Simulation summary

r2SCAN meta-GGA predicts that trigonal CuIr2Mg6 [P-3m1] has a volume of 16.4 A^3/atom. r2SCAN meta-GGA predicts that orthorhombic Rh5TaTi6 [Immm] has a width of the photon-energy range with hyperbolic dispersion of 0.00 eV and a mean interband ε″ (800–2500 nm) of 52.